Simulation summary

With r²SCAN-D4/SMD//B3LYP-D4, we obtain for neutral Ge–O bond hydrolysis in Ge(OH)F2–OGe(OH)3 (GeO2 cluster model) in water (pure water, 3 explicit water molecules added, via the associative pathway) (remark: this method missed its lab check) a Gibbs free energy of the reactant complex relative to the separated reactants at 25 °C of -3.6 kJ/mol, a ΔG‡(TS1) vs. separated reactants (Ge–O formation, 25 °C) of 4.0 kJ/mol, a ΔG of the first intermediate (adduct) vs. separated reactants at 25 °C of -17.1 kJ/mol, a Gibbs free energy of TS2 (Ge–O bond formation) relative to the separated reactants at 25 °C of -7.5 kJ/mol, a free energy of intermediate 2 (an adduct) with respect to the isolated reactants at 25 °C of -23.5 kJ/mol and a Gibbs energy of the third reaction intermediate (adduct) minus the summed Gibbs energies of the individual reactants at 25 °C of -8.0 kJ/mol. Calculations on C at an interstitial site in rutile SnO2 (at the global minimum of its migration energy profile) with DFT-HSE06 (remark: a rival form or path lies close; not checked against measurements) yield a charge-state +4 relaxation volume, Fermi level pinned to the valence band edge of 9.1 Å³ and a relaxation volume in charge state +4 with the Fermi level at the conduction band minimum of 44.3 Å³. Calculations on Ru at an interstitial site in baddeleyite-type HfO2 with DD-RSH-CAM (remark: a lower state may be missing; less sure for a partly filled d or f shell; this method missed its lab check) yield a (+/0) CTL above the VBM of 4.71 eV, a (+/0) CTL below the CBM of 2.07 eV, a (0/2−) CTL above the VBM of 5.78 eV and a (0/2−) CTL below the CBM of 1.00 eV. With DFT-r2SCAN, we obtain for an interstitial O2 molecule in amorphous In-Ga-Zn oxide (In:Ga:Zn = 4:1:1) (remark: a learned potential made the glass; not checked against measurements, and a related check on crystals missed) a standard deviation σ of the (0/-2) transition energy level over sites adjoining voids of 0.19 eV, a standard deviation σ of the (0/-1) transition energy level over sites adjoining voids of 0.13 eV and a standard deviation σ of the (-1/-2) transition energy level over sites adjoining voids of 0.36 eV.